Sc4RuGa12 (Im-3m) / DFT (r2SCAN) (remark: metallic, and in good metals electrons carry most of the heat) / bulk/shear modulus ratio: 2.36 / speed of longitudinal sound waves: 4.85 km/s / S-wave velocity V_S: 2.52 km/s / v_m: 2.82 km/s / T_D: 327 K / minimum lattice thermal conductivity: 0.83 W m-1 K-1